O vacancy near the interface of the (001) face of monoclinic ZrO$_2$ on amorphous SiO$_2$, 1.5 Å from interface 1 on the m-ZrO$_2$ side, 3-fold Zr-coordinated site
functional: HISS
remark: one site in one model; includes a wider rearrangement of the stack; the same calculation in HSE06 missed its lab check
E(+2/+1) − E$_v$, m-ZrO$_2$: 4.15 eV